Simulation summary

Pb3Bi2Se6 (lead bismuth selenide) (R-3m)
functional: r2SCAN+rVV10 shifted to the HSE06 gap
computed onset–gap separation (E_onset − E_gap): 0.32 eV
direct absorption edge (α = 10 μm⁻¹): 1.81 eV
optical absorption coefficient for vertical transitions at a wavelength of 589 nm: 24 per μm
ideal solar cell efficiency η (thickness L = 0.5 μm, direct absorption): 23.0 %

weissbergite (S2SbTl)
functional: r2SCAN+rVV10 shifted to the HSE06 gap
computed onset–gap separation (E_onset − E_gap): 0.21 eV
direct absorption edge (α = 10 μm⁻¹): 2.47 eV
optical absorption coefficient for vertical transitions at a wavelength of 589 nm: 1.2 per μm
ideal solar cell efficiency η (thickness L = 0.5 μm, direct absorption): 19.6 %

PoS (P1)
functional: r2SCAN+rVV10 shifted to the HSE06 gap
computed onset–gap separation (E_onset − E_gap): 0.41 eV
direct absorption edge (α = 10 μm⁻¹): 1.79 eV
optical absorption coefficient for vertical transitions at a wavelength of 589 nm: 53 per μm
ideal solar cell efficiency η (thickness L = 0.5 μm, direct absorption): 22.4 %

BaHLi2P (Cmcm)
functional: r2SCAN shifted to the HSE06 gap
computed onset–gap separation (E_onset − E_gap): 0.36 eV
direct absorption edge (α = 10 μm⁻¹): 2.78 eV
optical absorption coefficient for vertical transitions at a wavelength of 589 nm: 0.57 per μm
ideal solar cell efficiency η (thickness L = 0.5 μm, direct absorption): 15.5 %

CsTlInCl3 (cesium thallium indium chloride) (C2/m)
functional: r2SCAN+rVV10 shifted to the HSE06 gap
computed onset–gap separation (E_onset − E_gap): 0.26 eV
direct absorption edge (α = 10 μm⁻¹): 2.95 eV
optical absorption coefficient for vertical transitions at a wavelength of 589 nm: 0.00 per μm
ideal solar cell efficiency η (thickness L = 0.5 μm, direct absorption): 12.1 %

CoSbS (Pbca)
functional: r2SCAN shifted to the HSE06 gap
computed onset–gap separation (E_onset − E_gap): 0.24 eV
direct absorption edge (α = 10 μm⁻¹): 1.74 eV
optical absorption coefficient for vertical transitions at a wavelength of 589 nm: 35 per μm
ideal solar cell efficiency η (thickness L = 0.5 μm, direct absorption): 24.4 %

CsBiUO6 (cesium bismuth uranium oxide) (Imma)
functional: r2SCAN shifted to the HSE06 gap
computed onset–gap separation (E_onset − E_gap): 0.43 eV
direct absorption edge (α = 10 μm⁻¹): 2.94 eV
optical absorption coefficient for vertical transitions at a wavelength of 589 nm: 0.00 per μm
ideal solar cell efficiency η (thickness L = 0.5 μm, direct absorption): 8.3 %

GeMnO6Sn (P42nm)
functional: r2SCAN+U shifted to the HSE06 gap
computed onset–gap separation (E_onset − E_gap): 0.97 eV
direct absorption edge (α = 10 μm⁻¹): 3.84 eV
optical absorption coefficient for vertical transitions at a wavelength of 589 nm: 0.00 per μm
ideal solar cell efficiency η (thickness L = 0.5 μm, direct absorption): 2.4 %

RbKSr2Bi2 (P4mm)
functional: r2SCAN shifted to the HSE06 gap with spin–orbit coupling
computed onset–gap separation (E_onset − E_gap): 0.38 eV
direct absorption edge (α = 10 μm⁻¹): 1.92 eV
optical absorption coefficient for vertical transitions at a wavelength of 589 nm: 14 per μm
ideal solar cell efficiency η (thickness L = 0.5 μm, direct absorption): 20.5 %

GeI2Lu2 (R-3m)
functional: r2SCAN+rVV10 shifted to the HSE06 gap
computed onset–gap separation (E_onset − E_gap): 0.58 eV
direct absorption edge (α = 10 μm⁻¹): 1.16 eV
optical absorption coefficient for vertical transitions at a wavelength of 589 nm: 24 per μm
ideal solar cell efficiency η (thickness L = 0.5 μm, direct absorption): 11.0 %

Bi3Mn2O7 (bismuth manganese oxide) (Cm)
functional: r2SCAN+U shifted to the HSE06 gap
computed onset–gap separation (E_onset − E_gap): 0.19 eV
direct absorption edge (α = 10 μm⁻¹): 2.01 eV
optical absorption coefficient for vertical transitions at a wavelength of 589 nm: 25 per μm
ideal solar cell efficiency η (thickness L = 0.5 μm, direct absorption): 24.2 %

SeS2 (P1)
functional: r2SCAN+rVV10 shifted to the HSE06 gap
computed onset–gap separation (E_onset − E_gap): 0.09 eV
direct absorption edge (α = 10 μm⁻¹): 2.34 eV
optical absorption coefficient for vertical transitions at a wavelength of 589 nm: 0.00 per μm
ideal solar cell efficiency η (thickness L = 0.5 μm, direct absorption): 17.7 %